First-principles data

Within r2SCAN meta-GGA, monoclinic Gd3Pt2Si4 (space group C2/m) is found to have a mean Bader basin volume (Gd) of 17.3 Å³, a mean Bader basin volume (Pt) of 27.4 Å³ and a mean Bader basin volume (Si) of 18.6 Å³.
Within r2SCAN meta-GGA, NbNiP2 (space group P63/mmc) is found to have a mean Bader basin volume (Nb) of 13.8 Å³, a mean Bader basin volume (Ni) of 9.9 Å³ and a mean Bader basin volume (P) of 16.2 Å³.
orthorhombic BaMg2MnSe4 (space group Cmcm) was studied in r2SCAN+rVV10, where its mean Bader basin volume (Ba) equals 26.4 Å³, its mean Bader basin volume (Mg) equals 6.5 Å³, its mean Bader basin volume (Mn) equals 13.1 Å³ and its mean Bader basin volume (Se) equals 35.7 Å³.
Within r2SCAN meta-GGA, Y6O5F8 (space group C222) is found to have a mean Bader basin volume (Y) of 12.4 Å³, a mean Bader basin volume (O) of 14.9 Å³ and a mean Bader basin volume (F) of 13.6 Å³.
orthorhombic RbLuBeS3 (space group Cmcm) was studied in r2SCAN meta-GGA, where its mean Bader basin volume (Rb) equals 27.8 Å³, its mean Bader basin volume (Lu) equals 13.4 Å³, its mean Bader basin volume (Be) equals 2.2 Å³ and its mean Bader basin volume (S) equals 33.2 Å³.
Within r2SCAN+U, monoclinic U3F12·H2O (space group Cm) is found to have a mean Bader basin volume (U) of 15.4 Å³, a mean Bader basin volume (O) of 17.5 Å³, a mean Bader basin volume (H) of 1.9 Å³ and a mean Bader basin volume (F) of 14.2 Å³.
tetragonal BaRuIrSi2 (space group I-4m2) was studied in r2SCAN meta-GGA, where its mean Bader basin volume (Ba) equals 25.2 Å³, its mean Bader basin volume (Ru) equals 20.2 Å³, its mean Bader basin volume (Ir) equals 24.3 Å³ and its mean Bader basin volume (Si) equals 16.1 Å³.
Within r2SCAN meta-GGA, tetragonal Ca2PdIn8 (space group P4/mmm) is found to have a mean Bader basin volume (Ca) of 14.3 Å³, a mean Bader basin volume (Pd) of 21.9 Å³ and a mean Bader basin volume (In) of 27.3 Å³.
monoclinic KVO2F2 (space group P21/m) was studied in r2SCAN meta-GGA, where its mean Bader basin volume (K) equals 18.8 Å³, its mean Bader basin volume (V) equals 6.4 Å³, its mean Bader basin volume (O) equals 15.6 Å³ and its mean Bader basin volume (F) equals 14.7 Å³.
orthorhombic ZrSnS3 (space group Pnma) was studied in r2SCAN+rVV10, where its mean Bader basin volume (Zr) equals 12.4 Å³, its mean Bader basin volume (Sn) equals 24.4 Å³ and its mean Bader basin volume (S) equals 27.7 Å³.
Within r2SCAN meta-GGA, ZrTiIr (space group Pnma) is found to have a mean Bader basin volume (Zr) of 14.8 Å³, a mean Bader basin volume (Ti) of 10.5 Å³ and a mean Bader basin volume (Ir) of 29.8 Å³.
Within r2SCAN meta-GGA, monoclinic Ba3Zn2In4 (space group C2/m) is found to have a mean Bader basin volume (Ba) of 29.2 Å³, a mean Bader basin volume (Zn) of 27.7 Å³ and a mean Bader basin volume (In) of 34.7 Å³.
Within r2SCAN+rVV10, K3Na2AuP2 (space group P63/mmc) is found to have a mean Bader basin volume (K) of 23.3 Å³, a mean Bader basin volume (Na) of 12.5 Å³, a mean Bader basin volume (Au) of 36.0 Å³ and a mean Bader basin volume (P) of 47.6 Å³.
Within r2SCAN+rVV10, triclinic C20H16 (space group P-1) is found to have a mean Bader basin volume (C) of 10.8 Å³ and a mean Bader basin volume (H) of 6.5 Å³.
rhombohedral Na3Y3HfSe8 (space group R-3m) was studied in r2SCAN+rVV10, where its mean Bader basin volume (Na) equals 9.4 Å³, its mean Bader basin volume (Y) equals 15.0 Å³, its mean Bader basin volume (Hf) equals 13.4 Å³ and its mean Bader basin volume (Se) equals 37.8 Å³.
rhombohedral Hf2Co3Sn2 (space group R3m) was studied in r2SCAN meta-GGA, where its mean Bader basin volume (Hf) equals 14.2 Å³, its mean Bader basin volume (Co) equals 15.1 Å³ and its mean Bader basin volume (Sn) equals 21.0 Å³.